Computed values

Q: What does HSE06@PBE give for LiNaNbSe6Ta (space group Cm) (1 + 1 superlattice)?
A: The calculated E_g is 1.79 eV.

Q: What does GFN1-xTB (tight binding) give for ZrWSe4 (space group R3m) (1 + 1 superlattice) (remark: doubtful: it relaxed to a cell whose proportions differ from the given one's by over 8%)?
A: The D(E) averaged from about 0.4 eV below to about 0.4 eV above E_F is 0.472 states/eV per atom, the arithmetic mean of the Voigt and Reuss shear moduli is 20.09 GPa, the E_Hill is 53.20 GPa, the elastic stiffness c11 is 129.6 GPa, the elastic stiffness c12 is 45.37 GPa and the elastic stiffness c13 is 16.63 GPa.

Task: estimate the WC result for YNiCuCd (space group R3m).
Answer: D(E) averaged from about 0.4 eV below to about 0.4 eV above E_F 0.609 states/eV per atom

Task: estimate the HSE06 result for Sc2AlGaN4 (space group Pm) (1 + 1 superlattice) (remark: doubtful).
Answer: orientationally averaged effective hole mass (harmonic average) 1.244 m₀

Task: estimate the PET-OMat-S (machine-learned potential) result for dicobalt carbide (Co2C) (space group Pnnm).
Answer: E_form 0.08 eV/atom
When Co2C (Pnnm) is measured, the formation enthalpy is 16.8 kJ/mol (298 K).

Q: What does MS2 give for Al4Rh (space group I4/m) (remark: doubtful: it includes the strain energy of another functional's geometry)?
A: The E_form is -0.42 eV/atom.

Q: What does PBEsol give for AsPSnZn (space group P-4) (2 + 2 superlattice)?
A: The electron band mass is 0.03 m₀.

Task: estimate the sX-LDA result for GeNb6Sb (space group Pm-3) (1 + 1 superlattice).
Answer: D(E) averaged from about 0.4 eV below to about 0.4 eV above E_F 0.829 states/eV per atom

Q: What does SCAN+rVV10 give for TaMnO2F4 (space group P4/mmm) (1 + 1 superlattice)?
A: The calculated E_g is 0.00 eV.

Task: estimate the r2SCAN result for InS3Sc3Se3 (space group R3) (1 + 1 superlattice).
Answer: orientationally averaged effective hole mass (harmonic average) 0.553 m₀

Q: What does DD-RSH-CAM give for bismuth tantalate (BiTaO4) (space group I4_1/amd)?
A: The calculated E_g is 4.79 eV.
In experiments on BiTaO4 (phase not stated), the band gap is 2.6 eV.

Task: estimate the vdW-DF result for CMoNNb (space group P-3m1) (2 + 2 superlattice).
Answer: volume 11.1 A^3/atom